Calculations on an Al interstitial in rutile SnO2 (No. 136) (atoms exchanged with reservoirs of the pure elements) with HSE06 (remark: a lower state may be missing; not checked against measurements) yield a formation energy with Fermi level in mid gap of -5.09 eV, a most stable charge with Fermi level in mid gap of 3 e and a formation energy with Fermi level at valence band top (charge +3) of -9.38 eV.